formula  symmetry  system  theory  remark  result
amorphous Zn2SiO4  -  reaction Si-O + HF → Si-F + H-O of one molecule with one Si-O bond, at one 1.65 Å bond picked as typical, with the attacked Si bonded to 4 O, and the leaving O to 1 Si and 2 Zn at angles of 117° and 134° to the bond  rev-vdW-DF2 on r²SCAN+rVV10 geometries  barely checked against measurements; a learned potential made the glass; other bonds change too; probably about 0.2 eV too low, to judge by coupled cluster on molecules; the search is unsure in glasses with a metal; the highest of 3 saddles; includes the molecule's move from another atom, where it may react more easily  Ea (from the molecule's lowest state next to the bond) 0.89 eV
amorphous In-Ga-Zn-O (In:Ga:Zn = 1:2:1)  -  O atom (neighbours Ga at 1.82 Å (which has 4 O), Ga at 1.89 Å (5 O), In at 2.09 Å (5 O); 2.66 Å from the defect) at an O vacancy (charge 0; the missing O was bonded to 1 In, 2 Ga and 1 Zn; nearest metals Ga at 1.6 Å, In at 1.7 Å, Ga at 2.5 Å, Zn at 2.6 Å and In at 3.8 Å), 1 eV broadening, energies calibrated against the measured ZnO peak  r²SCAN with a full core hole  not checked against measurements; a learned potential made the glass  oxygen K-edge photoabsorption cross section at peak 1 of 2 1.03 Mb; O K-edge absorption cross section at the 2nd of 2 peaks 0.80 Mb
one Cl atom replacing one O atom in a-InGaZnO₄ at a reduced density of 5.24 g/cm³  -  at an O site with original Ga–O bonds of 1.86 and 1.90 Å and Zn–O bonds of 2.03 and 2.27 Å, EF at the CBM, referenced to ½Cl₂ and ½O₂  r²SCAN  a learned potential made the glass; not checked against measurements; one site in one model; the ion has left its site, so it's more like an interstitial near a neutral vacancy; a lower form of another sort isn't counted  formation energy in charge state -1 2.53 eV
gas-phase reaction WI2 → WI + I  -  -  a collision-limit estimate on r²SCAN-D4//PBE0-D3(BJ)  not checked against measurements  log10(k∞,max/s⁻¹) at 200 °C -18.0; log10(k∞,max/s⁻¹) at 300 °C -12.1; log10(k∞,max/s⁻¹) at 400 °C -8.0
O-site Cl in amorphous In-Ga mixed oxide ([In]:[Ga] = 1:2)  -  site-averaged value  DD-PBE0  a learned potential made the glass; not checked against measurements  reaction energy for filling the oxygen vacancy with ½Cl₂ (charge state 0 → +1, Fermi level at the CBM, negative if favorable) -1.13 eV; reaction energy for filling the oxygen vacancy with ½Cl₂ (charge state +2 → +1, Fermi level at the CBM, negative if favorable) -2.11 eV
electron-induced heterolytic cleavage CH₂OH → HOCH⁺ + H⁻ in the gas phase  -  parent molecule: hydroxymethyl radical  ωB97M-V//ωB97X-D3(BJ)  not checked against measurements  thermochemical threshold at 0 K 11.54 eV
isolated Si⁰–S⁰ atom pair  -  lowest electronic state found, positive when S carries the partial positive charge  scalar-relativistic r²SCAN  -  electric dipole moment μ(r = 1.5 Å) 0.12 D; electric dipole moment μ(r = 1.6 Å) -0.24 D
Cr_i (intralayer) in free-standing monolayer 2H-MoS₂  -  -  dielectric-dependent range-separated hybrid r²SCAN  the same atoms are lower as another defect; such values missed their lab check  (0/+) donor level above the valence band 0.74 eV; (0/+) donor level below the conduction band 2.01 eV; vacuum-aligned ε(+1/0) -5.92 eV; (-/0) acceptor level above the valence band 2.19 eV; (-/0) acceptor level below the conduction band 0.57 eV; vacuum-aligned ε(0/-1) -4.47 eV
the gas-phase abstraction Ir(MeCp)(chd) + CH3 → Ir(cyclo[CH2CHCHCHCHCH])(MeCp) + CH4  -  chd: 1,3-cyclohexadiene  ωB97X-D3(BJ)  -  reaction entropy ΔSr (298 K, 1 bar) 0.2 J/(mol K); ΔZPE of reaction 1.7 kJ mol⁻¹
titanium cluster (n = 4) on a bare TaN(100) substrate in the distorted cubic phase  -  without surface reaction  GGA-PBEsol  the same calculation in r2SCAN+rVV10 missed its lab check; rests on an intact structure that is metastable against reacting with the surface; a soft, vacancy-free slab, unlike the real crystal  energy of the heaped or upright form less the flat-lying form 3.13 eV
alpha-quartz SiO₂  P3₂21  gold atom occupying a silicon lattice site (Au_Si), total spin moment of 0 μB in the -1 charge state and 1 μB in the -2 charge state  r²SCAN  a lower electronic state was found; such energies were too low in their lab check  E_opt (vertical), electron photoionization to the conduction band from charge -2 3.36 eV; vertical transition energy for radiative hole capture, initial charge state -2 3.24 eV
heavily doped SiGe (F-43m) with 0.926% substitution of Ge by Sb ([Sb] = 2.2×10²⁰ cm⁻³)  -  ordered alloy, periodic dopants in charge state q = 0, undoped lattice parameters from r2SCAN  r²SCAN  not checked against measurements  average relative lattice constant change expected on relaxing the supercell 0.059 %; linear lattice strain per unit dopant concentration 2.74 Å^3; calculated lattice-strain contribution to the doping-induced band gap change 0.003 eV
(0001)-oriented wurtzite AlN between short-circuited silicon-terminated NiSi₂(111) electrodes  -  8 cation planes thick, fluorite-type NiSi2 strained to fit the film, abrupt single-domain model, planes counted from the interface that the polarization points away from  r²SCAN+rVV10  not checked against measurements; the electrode is strained by up to 5.8%; an electrode reconstructed  out-of-plane polar displacement of cations relative to anions in cation layer 7 0.60 angstrom; out-of-plane polar displacement of cations relative to anions in cation layer 8 0.62 angstrom
dissociative electron capture by gaseous GeCl₂(OH)₂ to form the GeCl₂(OH)⁻ anion and neutral OH  -  -  r²SCAN-D4//ωB97X-D3(BJ)  not checked against measurements  thermochemical threshold at 0 K 0.67 eV
baddeleyite-type HfO₂  -  titanium atom occupying a hafnium lattice site (Ti_Hf), total spin moment of 0 μB in the 0 charge state and 1 μB in the -1 charge state  r²SCAN  this method missed its lab check  (-/0) acceptor level above the valence band 3.31 eV; (-/0) acceptor level below the conduction band 1.27 eV
Si₄₂C₁₀O₆₄ model of amorphous silicon oxycarbide containing 9 at.% carbon and no hydrogen  -  reaction Si-O + H2 → Si-H + H-O of one molecule with one Si-O bond, attack on Si bonded to 4 O, cleaving one typical 1.61 Å bond to O that bridges 2 Si at 121°  PBE0-D3(BJ) on r²SCAN+rVV10 geometries  the same calculation in r2SCAN+rVV10 missed its lab check on reaction energies; the glass is a bond-switching model; the attacked bond doesn't fully break  ΔrE relative to the infinitely separated molecule and glass, negative if exoergic 1.49 eV
pristine RuAl (110) facet  -  Cl atom (in Cl3Nb; bonded to Nb; Cl-Nb 2.33 Å) of reacted NbCl5 (split into Cl3Nb (on Al and Ru) and 2 × Cl (on Al and Ru)), 1.00 nm⁻² coverage  r²SCAN on r²SCAN+rVV10 geometries  other products may be lower  Cl Bader charge (ground state) -0.58 e; final-state Bader charge of Cl, including the core-hole charge -0.01 e; Bader electrons gained by the adsorbate upon core-hole creation (overestimates the charge transfer) 0.71
decomposition of adsorbed Ti(NH₂)Br₄ to adsorbed TiBr₄ and adsorbed NH₂ on N/Ti-terminated TiN(100)  -  -  rev-vdW-DF2  -  stretched Ti-N bond length in the TS geometry (bond breaking) 2.93 angstrom; imaginary frequency of the transition state (magnitude, rigid slab) 157 cm^-1; q_Bader(ads) at the TS -1.19 e; ZPE correction to the forward barrier -0.01 eV
gas-phase reaction InEt2(hmds) + NH3 → InEt(NH2)(hmds) + C2H6  -  hmds: bis(trimethylsilyl)amido  CCSD(T)//PBE0-D3(BJ)  not checked against measurements  ΔH_rxn at 298 K -37.8 kJ mol⁻¹
reaction BCl(PH₃)(g) + e⁻ → B(PH₃)⁺(g) + Cl(g) + 2e⁻  -  -  ωB97M-V//ωB97X-D3(BJ)  not checked against measurements; a ground state's spin is unsure; the neutral has a lower form  thermochemical threshold at 0 K 11.67 eV
Cu  Fm3̄m  vacancy-trapped carbon, C with 5 neighboring Cu, incl. vacancy formation, μ_C from diamond  r²SCAN  not checked against measurements  energy of solution ΔE_sol (ZPE not included) 3.59 eV
one Ne atom on free-standing pristine graphene  -  -  rev-vdW-DF2 on r²SCAN+rVV10 geometries  r2SCAN+rVV10 missed its lab check on the few such cases measured  adsorption energy E_ads in the physisorbed state (negative when bound) -0.038 eV
gaseous HfCl2Br2  -  name: dibromodichlorohafnium  binary-encounter-Bethe (BEB) theory on Hartree-Fock orbitals with an ωB97M-V threshold  not checked against measurements; Hartree-Fock's electronic state may differ from DFT's  Maxwell-averaged electron ionisation rate coefficient ⟨σv⟩ at Te = 2 eV 2.7e-16 m³/s; Maxwell-averaged electron ionisation rate coefficient ⟨σv⟩ at Te = 3 eV 2.8e-15 m³/s; Maxwell-averaged electron ionisation rate coefficient ⟨σv⟩ at Te = 5 eV 2.1e-14 m³/s; Maxwell-averaged electron ionisation rate coefficient ⟨σv⟩ at Te = 10 eV 1.2e-13 m³/s
dissociation of aqueous [SnF₂(OH)₂(H₂O)₂] into H⁺ and [SnF₂(OH)₃(H₂O)]⁻  -  -  r²SCAN-D4/SMD//B3LYP-D4 with 12 explicit outer waters  the same calculation in ωB97M-V/SMD missed its lab check; the method's mean absolute error on like measurements is 2.6 log units  pK_a at 25 °C 3.5
aqueous conversion of [Bi(C2O4)(H2O)6]⁺ (square antiprismatic, singlet, ligand bound by 2 carboxyl O) to [Bi(C2O4)(H2O)4]⁺ (octahedral, singlet, ligand bound by 2 carboxyl O)  -  balanced by liquid water; ligand, in any protonation state: oxalate  r²SCAN-D4/SMD//B3LYP-D4 with no outer waters  not checked against measurements  standard Gibbs energy change (ΔG°, 25 °C) 1.7 kJ mol⁻¹
wurtzite ZnO with 2.08% of the anions replaced by Se  -  unstrained single-domain Zn₄₈O₄₇Se supercell  HSE  the same calculation in r2SCAN+rVV10 missed its lab check  piezoelectric charge coefficient (d33) 9.8 pm/V; piezoelectric charge coefficient (d31) -4.8 pm/V; piezoelectric charge coefficient (d15) -10.1 pm/V; d33,f with in-plane substrate clamping, along c 5.33 pm/V
interstitially incorporated W in amorphous Ta₃₆Si₁₄N₅₀  -  initially placed in the largest voids and relaxed, averaged over sites  RPBE on r²SCAN geometries  not checked against measurements; a learned potential made the glass; the glass settled further at some sites  solution energy relative to bulk W 1.41 eV
bixbyite Y₂O₃  -  antimony atom occupying an yttrium lattice site (Sb_Y), charge 0, on the Y site with 6 O at 2.28 Å, atom: O with 1 Sb at 2.14 Å and 3 Y at 2.32 to 2.42 Å, 2.1 Å from the defect  PBEsol ΔSCF on r²SCAN geometries  such values missed their lab check  EB(O 1s) − EB(O 1s, perfect crystal) 0.32 eV
Cu2O(100) with 5.6 bridging OH per nm² (a model of copper's native oxide)  -  reaction Mo(NMe2)4 → Mo(NMe2)3* + NMe2* (with further changes of bonds; Mo(NMe2)4 = tetrakis(dimethylamido)molybdenum), 1.43 nm² cell  r²SCAN+rVV10  other bonds change too  newly formed Mo-O bond length in the product 1.86 angstrom; newly formed N-Cu bond length in the product 1.90 angstrom
individual Pd atom on the (0001) surface of Ru  -  without surface reaction  r²SCAN+rVV10  this method missed its lab check  adatom binding energy Eb, free-atom reference (positive = bound) 4.11 eV
monoclinic As₂Se₃  P2₁/c  tantalum in an interstitial position (Taᵢ)  G0W0 from r²SCAN + r²SCAN+rVV10 relaxation energies  a lower state may be missing; spin-orbit coupling matters here, and is left out; less sure for a partly filled d or f shell; not converged with the cell's size; not checked against measurements  (-/+) transition level above the valence band 1.24 eV
H_i near the interface of Al₀.₂₅Ga₀.₇₅N grown pseudomorphically on GaN(0001)  -  2.7 Å into the GaN from interface 1, the Ga face, (0001), of GaN against Al0.25Ga0.75N, bonded to 1 N at charge +1, bonded to 3 Ga at charge -1, Fermi level at the VBM of GaN, against H2 molecules  HSE  one site in one model; its depth differs with its charge; not checked against measurements  defect formation energy in charge state +1 -0.72 eV